Simulation summary

Formula, Space group, System, Theory, Remark, Theoretical band gap [eV], expt.
pyrochlore Gd2Zr2O7, -, -, HSE, -, 4.60, -
K3TcN3, "P21/c, no. 14", -, an optimally tuned hybrid with spin-orbit coupling, -, 3.10, -
Bi7TiSb24S48, "Cm, no. 8", -, HSE, -, 1.45, -
Ca2Ir3O8, C2/m, -, HSE, -, 1.45, -
BaCa7Sn16O40, "Fmm2, no. 42", -, HSE, -, 2.90, -
Ca6SnO8, "Fm-3m, no. 225", -, DD-RSH-CAM with spin-orbit coupling, -, 6.53, -
AgCuIn2S4, I-4, -, DD-r2SCANH with spin-orbit coupling, -, 1.27, -
CaMg7Zn8Si16As32, "I-4, no. 82", -, r2SCANh, -, 1.92, -
Cs2SnSe3, "C2/m, no. 12", -, DD-r2SCANH with spin-orbit coupling, -, 3.67, -
1T-Ta2CS2, "P-3m1, no. 164", -, vdW-DF-cx, -, 0.00, -
Ca3MgS4, "P4/mmm, no. 123", -, GW (G0W0@r2SCAN), -, 4.42, -
CuSbSe, "Pnma, no. 62", -, r2SCANh, -, 0.46, -
Lu8Y7FeO16(O2)8, "Cm, no. 8", -, PBE0, -, 4.49, -
Ba2Cu2HfSe5, "C2/m, no. 12", -, r2SCANh, -, 0.83, -
Rb2SnO2S, Cmcm, -, HSE, -, 3.47, -
Ag2CuPS4, "Pmn21, no. 31", -, HSE, -, 2.18, -
bcc Sm, -, spin-restricted, r²SCAN, 4f levels left out, 0.00, "Sm (rhombohedral): band gap 0 eV (metallic, no gap)"
Ag16Zn8Si7O28(AsO4), P1, -, r²SCAN, -, 0.00, -
Ca3Pt8Hg, "R3m, no. 160", -, r2SCAN+rVV10, -, 0.00, -
PrSeBr, P21/c, -, r2SCAN+rVV10, 4f levels left out, 2.49, -
Ho4CdS2, Cmcm, -, r²SCAN, 4f levels left out, 0.00, -
monoclinic AlNbO4, -, -, HSE, -, 5.12, -
Mg6GeO8, "Fm-3m, no. 225", -, HSE, -, 6.18, -
Lu2SeS2, "Immm, no. 71", -, HSE, -, 2.61, -